First-principles data

Crystal  System  Method  Bond distance of the new Cl–Mg bond in the final state [Å]  Bond distance of the new C–O bond in the final state [Å]
bare MgO(100)  ligand transfer O* + COCl2 → O-COCl* + Cl*, which hands Cl to a top Mg atom (originally bonded to 5 O), 1.41 nm² cell  r²SCAN+rVV10  2.36  1.32